DFT results

Compound	Symmetry	Functional	Cell volume per atom [Å3/atom]
AlIn4N2As3	C2	PET-MAD-S 1.6 (machine-learned potential)	21.0